Calculated properties

EuZr(BO3)2 [R-3] was studied in DFT (r2SCAN), where its unsigned quadrupole coupling constant (QCC) of Zr equals 8.31 MHz, its highest-frequency Zr NQR line equals 2.49 MHz, its principal EFG component Vzz at the B site equals 2.70 ×10²¹ V/m², its asymmetry parameter of the electric field gradient at B equals 0.00, its unsigned quadrupole coupling constant (QCC) of B equals 2.65 MHz and its highest-frequency B NQR line equals 1.33 MHz.